DFT results

formula & symmetry & case & theory & result \\
\hline
TaTiIr10 & Pmmm & +2% biaxial strain in the (001) plane & PET-OMat-S (machine-learned potential) & elastic strain energy 17.91 meV per atom; mean biaxial stress (tension positive) 9.336 GPa \\
AsCl3 & R-3 & at 6 GPa & B1WC & theoretical band gap E_g 4.22 eV \\
Sr2W3O8 & C2/m & -2.4% biaxial strain in the (010) plane & DFT-PBEsol & volume per atom 12.8 Å³ per atom \\
Hg2PoTe & P4/mmm & +3% uniaxial strain along [110], other dimensions held & MS-B86bl & theoretical band gap E_g 0.00 eV \\